First-principles data

Q: What does r2SCAN-D4/SMD//B3LYP-D4 give for the aqueous cleavage of the Y-O bond of Y(OH)F(H2O)-OY(OH)2(H2O) (a cluster model of Y2O3) by F⁻ (3 further explicit waters, etchant at 1 mol/L, a path on which the metal first binds the new group) (remark: this method missed its lab check; the metal has fewer neighbors than in many solids, so may react far more easily than its film; the metal may hold too few waters; ωB97M-V's barriers on metals are below measured ones; forms with a further bridge, which can be much lower, were left out)?
A: The Gibbs energy of activation at 25 °C taken as the largest increase from the reactants or any preceding minimum is 37.4 kJ/mol and the log10 of the Eyring rate constant per bond (s⁻¹) at 25 °C and 1 M etchant is 6.2.